Computed values

Q: What does HSE06+D3(BJ) give for C₃H₆Cl₆Si₃ in P-1, no. 2 (at 0.5 GPa) (remark: without LO-TO splitting)?
A: The highest zone-center phonon is 3142 cm⁻¹.

Q: What does SevenNet-l3i5 (machine-learned potential) give for Ru4IrCoSi2 in P-4m2 (remark: doubtful: it relaxed to a cell whose proportions differ from the given one's by over 8%; without LO-TO splitting)?
A: The highest zone-center phonon is 305 cm⁻¹.

Q: What does LDA give for InAl₂Sb₃ in Imm2, no. 44 (strained +2.25% in shear between [010] and [100]) (remark: without LO-TO splitting)?
A: The highest zone-center phonon is 316 cm⁻¹.

Q: What does MACE-MPA-0 (machine-learned potential) give for ScMn₂Ge₄ in I4/mmm, no. 139 (remark: without LO-TO splitting)?
A: The highest zone-center phonon is 249 cm⁻¹.

Task: estimate the PET-MAD-S 1.6 (machine-learned potential) result for SnGeSi₈ in Imm2, no. 44 (remark: without LO-TO splitting).
Answer: highest zone-center phonon 495 cm⁻¹

Q: What does rVV10 give for oxammite (C₂H₁₀N₂O₅) (remark: without LO-TO splitting)?
A: The highest zone-center phonon is 3220 cm⁻¹.

Task: estimate the LDA result for V₃In in P6₃/mmc, no. 194 (remark: without LO-TO splitting).
Answer: highest zone-center phonon 286 cm⁻¹

Task: estimate the PET-OMat-S (machine-learned potential) result for CsSnBiBr₆ in P312, no. 149 (remark: without LO-TO splitting).
Answer: highest zone-center phonon 149 cm⁻¹

Task: estimate the SevenNet-0 (machine-learned potential) result for CrFe₂Al in F-43m, no. 216 (remark: without LO-TO splitting).
Answer: highest zone-center phonon 338 cm⁻¹

Q: What does PBEsol give for UAsTe in P4/nmm, no. 129 ((001)-plane biaxial strain: +4.5%) (remark: without LO-TO splitting)?
A: The highest zone-center phonon is 180 cm⁻¹.

Q: What does MACE-MPA-0 (machine-learned potential) give for Hf2ZrVN4 in Pmmm (remark: without LO-TO splitting)?
A: The highest zone-center phonon is 504 cm⁻¹.

Task: estimate the PET-OMAD-S+D3(BJ) (machine-learned potential) result for As2SSe2 in C2/m (remark: without LO-TO splitting).
Answer: highest zone-center phonon 295 cm⁻¹